Simulation summary

junction between ZnTe0.125S0.875 and Mg0.4375Zn0.5625S, coherently strained to (001)-oriented Zn0.75Mg0.25S by HSE06+SOC → CBM of the second layer relative to the first layer 0.186 eV, VBM of the first layer relative to the second layer 0.988 eV, theoretical energy gap of the first layer 2.619 eV, theoretical energy gap of the second layer 3.794 eV